First-principles data

At the PBE against the same mixture level, magnesium carbodiimide [R-3m] (compare: mixture) shows a PBE energy relative to the mixture of competing phases of -257 meV/atom. According to PBE against the same mixture, MgNiF6 [R-3] (compare: mixture) has a PBE energy relative to the mixture of competing phases of -87 meV/atom. According to PBE against the same mixture, dihafnium sulfide [P6_3/mmc] (compare: mixture) has a PBE energy relative to the mixture of competing phases of -29 meV/atom. At the PBE against the same mixture level, Ba2Cu3O4Br2 [I4/mmm] (compare: mixture) shows a PBE energy relative to the mixture of competing phases of -6 meV/atom. According to PBE against the same mixture, Li2AuCl3 [R-3m] (compare: mixture) has a PBE energy relative to the mixture of competing phases of 17 meV/atom. At the PBE against the same mixture level, CsRb2HfF7 [P4/mbm] (compare: mixture) shows a PBE energy relative to the mixture of competing phases of 12 meV/atom. At the PBE against the same mixture level, SrCu2GeSe4 [Ama2] (compare: mixture) shows a PBE energy relative to the mixture of competing phases of 10 meV/atom. According to PBE against the same mixture, Fr2GeRnF6 [I4/mmm] (compare: mixture) has a PBE energy relative to the mixture of competing phases of 25 meV/atom. According to PBE against the same mixture, pyrite-type magnesium dioxide (compare: mixture) has a PBE energy relative to the mixture of competing phases of 117 meV/atom. According to PBE against the same mixture, PmSmN2 [R-3m] (compare: mixture) has a PBE energy relative to the mixture of competing phases of 1 meV/atom. According to PBE against the same mixture, OsGe4P4 [P1] (compare: mixture) has a PBE energy relative to the mixture of competing phases of 45 meV/atom. At the PBE against the same mixture level, AuAsTe [P2_12_12_1] (compare: mixture) shows a PBE energy relative to the mixture of competing phases of 22 meV/atom.